Simulation summary

With r2SCAN on HSE06 geometries, we obtain for Sc on Al's site next to Ti on Al's site in wurtzite AlN in P63mc (charge -1, spin 1, about Cs symmetry, nucleus: Al with 4 N at 1.84 to 1.90 Å, 3.16 Å from the atom with the most spin, mean of 2 alike) (remark: the isotropic part lacks core polarization) an a_iso(²⁷Al) of 5.34 MHz and an axial part b of the aluminum-27 hyperfine interaction (A∥ = A_iso + 2b) of 0.55 MHz.